r2SCAN+rVV10 predicts that the isolated Zr adatom on Ru(0001) at an A step (square microfacet) (remark: the slab's magnetism may be an artefact) has an energy at the step's foot relative to the terrace of -1.144 eV.
RPBE gives a single In adatom at a close-packed step of W(110) an energy at the step's foot relative to the terrace of -0.545 eV.
RPBE predicts that a lone Ni adatom on stepped Rh(111) at the B step (triangular microfacet) has an energy at the step's foot relative to the terrace of -0.634 eV.
RPBE gives a lone Fe adatom on stepped Ag(111) at the B step (triangular microfacet) an energy at the step's foot relative to the terrace of -0.543 eV.